First-principles data

C14H10 (P21), at 1 GPa | PBEsol+D3(BJ) (remark: doubtful) | average electron effective mass 2.75 m₀
Hf2TiSiO8 (P2/m), at 6 GPa | optB88-vdW (remark: doubtful) | average electron effective mass 1.28 m₀
Co2PdNi2 (C2/m, no. 12) | PBEsol+DMFT | largest long-lived d-shell local moment in the paramagnetic state 1.152 μ_B | instantaneous d-shell moment (maximum over sites) 1.728 μ_B | quasiparticle mass enhancement 2.707
Ag5Te2Se (C2/c), +2.4% biaxial strain in the (001) plane, other dimensions held | LDA | calculated energy band gap 0.0 eV
MnGe2SeTe2 (Immm, no. 71) | PET-OMat-S (machine-learned potential) (remark: not the ground state; without LO-TO splitting) | top zone-centre optical mode 161 1/cm
CH2ClI (Pna2_1, no. 33) | LDA | harmonic mean of the directional hole effective masses 2.919 m₀
Ti7GaN2 (Fm-3m, no. 225) | MACE-MPA-0 (machine-learned potential) | G_VRH 78.04 GPa | Young's modulus E in the Hill approximation 198.8 GPa | C11 230.5 GPa | C12 104.3 GPa | C44 89.96 GPa | νH 0.274
FeNbGe2 (Pmmn, no. 59), magnetic configuration: parallel | r2SCAN | maximum site-projected spin moment 2.830 μ_B